r2SCAN predicts that hexagonal C₂PSSc₄ (space group P-6m2) has a minimum Sc–C interatomic distance of 2.32 Å, a minimum Sc–S interatomic distance of 2.65 Å and a minimum Sc–P interatomic distance of 2.74 Å.

r2SCAN+rVV10 gives triclinic Ag₃Br₂Cl₂ (space group P-1) a minimum Ag–Cl interatomic distance of 2.57 Å and a minimum Ag–Br interatomic distance of 2.66 Å.

r2SCAN+U predicts that Eu2NbVO6 (space group P21/c) has a minimum Nb–O interatomic distance of 1.99 Å, a minimum V–O interatomic distance of 2.05 Å and a minimum Eu–O interatomic distance of 2.44 Å.

r2SCAN+U gives orthorhombic Cu₂O₅Tm₂ (space group Pna2₁) a minimum Cu–O interatomic distance of 1.93 Å and a minimum Tm–O interatomic distance of 2.18 Å.

r2SCAN predicts that orthorhombic GeLaPdSi (space group Cmcm) has a minimum Pd–Si interatomic distance of 2.44 Å, a minimum Pd–Ge interatomic distance of 2.52 Å and a minimum La–Si interatomic distance of 3.28 Å.

r2SCAN gives monoclinic AgBa₈Zn₂ (space group C2/m) a minimum Ba–Zn interatomic distance of 3.33 Å and a minimum Ba–Ag interatomic distance of 3.55 Å.

r2SCAN+rVV10 gives tetragonal AuCsSe₂ (space group P4/mbm) a minimum Au–Se interatomic distance of 2.49 Å and a minimum Cs–Se interatomic distance of 3.68 Å.

r2SCAN gives cubic Ni₆Sc₁₂Te (space group Im-3) a smallest nickel–nickel separation d_min of 2.38 Å, a minimum Sc–Ni interatomic distance of 2.40 Å and a minimum Sc–Te interatomic distance of 3.24 Å.